DFT results

We ran DFT (LDA) on Cu substituting for Mn (site 2 of 3) in CsMnCl3 (space group R3m) (1 in 6) (remark: doubtful: the moment doesn't fit the electron count, so bands are partly filled on this k-mesh) and found that its net μ_spin per cell is 5.747 Bohr magnetons and its largest single-site spin moment (m_max) is 4.295 Bohr magnetons.
When a neutral O vacancy (site 4 of 6) in WTi3O8 (space group Pmm2) (24-atom cell) is calculated with DFT-HSE06, the net μ_spin per cell is 0.000 Bohr magnetons and the largest single-site spin moment (m_max) is 0.072 Bohr magnetons.
When an I-on-Cl substitution (ICl) in potassium hexachloromanganate(II) (space group Im-3m, no. 229) (substituted fraction x = 1/18) is calculated with r2SCAN+rVV10, the net μ_spin per cell is 15 Bohr magnetons and the largest single-site spin moment (m_max) is 4.553 Bohr magnetons.
We ran DFT-r2SCAN on a Cu-on-Ca substitution (CuCa) in Ga2Ca2O5 (space group Ima2, no. 46) (substituted fraction x = 1/8) and found that its net μ_spin per cell is 1 Bohr magnetons and its largest single-site spin moment (m_max) is 0.662 Bohr magnetons.
When a Ba-on-Sr substitution (BaSr) in Cu2SrB2O6 (space group I4/mcm, no. 140) (substituted fraction x = 1/4) is calculated with DFT-r2SCAN (remark: not the ground state), the net μ_spin per cell is 8 Bohr magnetons and the largest single-site spin moment (m_max) is 0.669 Bohr magnetons.
When a Mo-on-Pb substitution (MoPb) in altaite (lead(II) telluride) (substituted fraction x = 1/16) is calculated with DFT-HSE06 (remark: doubtful: the k-mesh, or the interpolation on it, may be too coarse), the net μ_spin per cell is 4 Bohr magnetons and the largest single-site spin moment (m_max) is 2.761 Bohr magnetons.
When a Cd-on-Zr substitution (CdZr) in zirconium dioxide (space group Pca2_1, no. 29) (with 25% cadmium) is calculated with mTASK, the net μ_spin per cell is 2.001 Bohr magnetons and the largest single-site spin moment (m_max) is 0.562 Bohr magnetons.
We ran HSE06@PBE on a N-on-O substitution (NO) (6-fold site) in lanthana (space group C2/m, no. 12) (doped at 1 in 18, biaxially strained by -1% in the (11-20) plane) (remark: doubtful) and found that its net μ_spin per cell is 1 Bohr magnetons.
When a neutral Zn-on-Sc antisite defect (ZnSc) in ZnCdSc4O8 (space group F-43m, no. 216) (cell size N_atoms = 28) is calculated with DFT-PBEsol, the net μ_spin per cell is 1 Bohr magnetons and the largest single-site spin moment (m_max) is 0.138 Bohr magnetons.
We ran DFT-r2SCAN on a Cu-on-Si substitution (CuSi) in β-lutetium pyrosilicate (substituted fraction x = 1/6) and found that its net μ_spin per cell is 3 Bohr magnetons and its largest single-site spin moment (m_max) is 1.127 Bohr magnetons.
When a Pb-on-Ta substitution (PbTa) (site 2 of 2) in Ta4SrO11 (space group P6_322, no. 182) (substituted fraction x = 1/8) is calculated with vdW-DF-C09 (remark: doubtful: the moment doesn't fit the electron count, so bands are partly filled on this k-mesh), the net μ_spin per cell is 0.764 Bohr magnetons and the largest single-site spin moment (m_max) is 0.068 Bohr magnetons.
We ran DFT-PBEsol on a Sb-on-Se substitution (SbSe) in PdSe2O5 (space group C2/c, no. 15) (substituted fraction x = 1/8) and found that its net μ_spin per cell is 1 Bohr magnetons and its largest single-site spin moment (m_max) is 0.255 Bohr magnetons.
We ran DFT-r2SCAN on In substituting for Ga in NiGaAlO4 (space group Imma) (1 in 4) (remark: not the ground state) and found that its net μ_spin per cell is 8 Bohr magnetons and its largest single-site spin moment (m_max) is 1.660 Bohr magnetons.
We ran DFT-PBEsol on a Pd-on-Zn substitution (PdZn) in 2H-zinc(II) selenide (substituted fraction x = 1/18) (remark: doubtful: the moment doesn't fit the electron count, so bands are partly filled on this k-mesh) and found that its net μ_spin per cell is 1.852 Bohr magnetons and its largest single-site spin moment (m_max) is 0.667 Bohr magnetons.
When a Sb-on-Se substitution (SbSe) (site 1 of 2) in selenium disulfide (space group P1, no. 1) (substituted fraction x = 1/12) is calculated with DFT (LDA), the net μ_spin per cell is 1 Bohr magnetons and the largest single-site spin moment (m_max) is 0.249 Bohr magnetons.
When the neutral B vacancy (VB) (site 2 of 2) in Ga2BP3 (space group P3m1, no. 156) (cell size N_atoms = 48) is calculated with MS1 (remark: doubtful: the moment doesn't fit the electron count, so bands are partly filled on this k-mesh), the net μ_spin per cell is 0.556 Bohr magnetons and the largest single-site spin moment (m_max) is 0.066 Bohr magnetons.
We ran MS0 on MoGe5N8 (space group Pmma, no. 51) (dopants close together) (remark: doubtful: the moment doesn't fit the electron count, so bands are partly filled on this k-mesh) and found that its net μ_spin per cell is 1.333 Bohr magnetons and its largest single-site spin moment (m_max) is 0.568 Bohr magnetons.
When a neutral Mn-on-I antisite defect (MnI) in Mn2GeI6 (space group P-31m, no. 162) (cell size N_atoms = 27) is calculated with DFT (LDA) (remark: not the ground state), the net μ_spin per cell is 32 Bohr magnetons and the largest single-site spin moment (m_max) is 4.681 Bohr magnetons.
When the neutral Y vacancy (VY) (4-fold site) in Y4CaSrS8 (space group R3m, no. 160) (cell size N_atoms = 28) is calculated with DFT-r2SCAN (remark: doubtful: the cells may differ in a second way, such as a distortion that only some of them made, so their differences needn't come from the stated change), the net μ_spin per cell is 1 Bohr magnetons and the largest single-site spin moment (m_max) is 0.469 Bohr magnetons.
We ran DFT-r2SCAN on the neutral O vacancy (VO) (site 2 of 2) in WMn3O6 (space group R3, no. 146) (cell size N_atoms = 40) and found that its net μ_spin per cell is 20 Bohr magnetons and its largest single-site spin moment (m_max) is 4.282 Bohr magnetons.
We ran AK13 on Al substituting for Pt in Sr3CoPtO6 (space group R-3c) (1 in 4) and found that its net μ_spin per cell is 13 Bohr magnetons and its largest single-site spin moment (m_max) is 2.720 Bohr magnetons.
When an Ag-on-Zn substitution (AgZn) in zinc(II) oxide (space group P3m1, no. 156) (substituted fraction x = 1/18) is calculated with DFT-PBEsol, the net μ_spin per cell is 0.974 Bohr magnetons and the largest single-site spin moment (m_max) is 0.253 Bohr magnetons.
We ran DFT-PBEsol on a Bi-on-Ti substitution (BiTi) in TiZr3O8 (space group P-43m, no. 215) (substituted fraction x = 1/4) and found that its net μ_spin per cell is 1 Bohr magnetons and its largest single-site spin moment (m_max) is 0.148 Bohr magnetons.
We ran DFT (LDA) on a Fe-on-Bi substitution (FeBi) (3-fold site) in laitakarite (Bi4Se3) (with 25% iron) (remark: doubtful: the moment doesn't fit the electron count, so bands are partly filled on this k-mesh) and found that its net μ_spin per cell is 2.205 Bohr magnetons and its largest single-site spin moment (m_max) is 2.304 Bohr magnetons.